ωB97M-V/C-PCM//B3LYP-D4 predicts that the aqueous oxidation of the Si-Si bond of SiF3-Si(SiH3)(GeH3)2 (a cluster model of SiGe) by HO2⁻ (3 further explicit waters, etchant at 1 mol/L, multistep oxidation) (remark: this method missed its lab check) has a G_rel of the reactant complex (RC) at 25 °C, with the infinitely separated reactants set to zero of 19.3 kJ/mol, a free energy of the adduct intermediate relative to the isolated reactants at 25 °C of -65.0 kJ/mol, a second transition-state free energy at 25 °C for silicon–oxygen bond formation with hydrogen transfer and cleavage of the Si–Si and O–O bonds, referenced to infinitely separated reactants of -27.9 kJ/mol and a G(product complex) − G(separated reactants) at 25 °C of -583.0 kJ/mol. rev-vdW-DF2//r2SCAN+rVV10 predicts that the reaction O-H* + (O)2Zr(NEtMe)2* → (O)3Zr(NEtMe)* + HNEtMe (later ligand exchange; following O-H* + Zr(NEtMe)4 → O-Zr(NEtMe)3* + HNEtMe and then O-H* + O-Zr(NEtMe)3* → (O)2Zr(NEtMe)2* + HNEtMe; the grafted Zr is bonded to two O and one OH of the surface) on hydroxylated α-Al₂O₃(0001) slab carrying 15.3 bridging OH groups per square nanometre (1.37 nm² supercell) (remark: not checked against measurements) has a reaction energy to the separated products of 0.15 eV, an E_rxn to the separated products, at the best site found of 0.09 eV, an E_adsorbed products − E_reactants, before desorption of -0.65 eV and an E_des of the gas-phase product of 0.80 eV.